{"compound": "a rearranged form of amorphous Ta2O5 with OH, after adsorbing 0.8 HCl per nm²", "system": "1.27 nm² cell", "method": "r2SCAN+rVV10", "remark": "from a provisional projection; one patch of a glass that a learned potential made; the starting surface has a lower form", "baseline mean ICOHP per surviving O–Ta back bond, prior to modification, surface O that goes on to bond 1 added H [eV]": -6.59, "mean ICOHP of the intact O–Ta back bonds after modification, for surface O bonded to 1 added H [eV]": -4.23}